Calculated properties

crystal; symmetry; case; functional; E_sol(Ag_Ti) [eV]; ΔH_sol(Ag on Ti site) at saturation [eV]; Ag_Ti defect relaxation volume ΔV_rel [Å3]
Ti8CN4; P-4m2; dilute limit of Ag doping; DFT-PBEsol; 2.48; 2.48; 3.0
TiCr2; Fd-3m; dilute limit of Ag doping; DFT-r2SCAN; 2.57; 2.71; 0.0